{"formula": "interstitial H in amorphous Sn-Zn-O with an Sn/Zn atomic ratio of 1/2", "case": "structure 2, 154 atoms per cell", "xc": "DFT (r2SCAN)", "remark": "a learned potential made the glass; the activation energy is too high, to judge by measurements on In-Ga-Zn oxides", "long-range diffusion barrier relative to the most stable site, q = +1 [eV]": 1.17}
{"formula": "interstitial H in amorphous In-W-O with an In/W atomic ratio of 5/1", "case": "structure 6, 165 atoms per cell", "xc": "DFT (r2SCAN)", "remark": "a learned potential made the glass; the activation energy is too high, to judge by measurements on In-Ga-Zn oxides", "long-range diffusion barrier relative to the most stable site, q = +1 [eV]": 1.44}